Simulation summary

| formula | symmetry | case | functional | lowest zone-center optical phonon frequency (negative if imaginary) [cm^-1] |
|---|---|---|---|---|
| tetragonal barium titanate | P4mm | -1.5% biaxial strain in the (001) plane | PET-OMAD-S (machine-learned potential) | 121.0 |